DFT results

| crystal | symmetry | case | functional | average distance between the other of the two defect O atoms and its 3 neighbouring In atoms in a supercell of 64 lattice sites sampled at a single k-point [Å] | ⟨d(O–In)⟩ over 3 In neighbors of one of the two O in the defect (64-site cell, single k-point) [Å] |
|---|---|---|---|---|---|
| zinc-blende InP | F-43m | O on P's site next to O on P's site, charge 0, C2v symmetry | HSE06 at r²SCAN's lattice | 2.214 | 2.204 |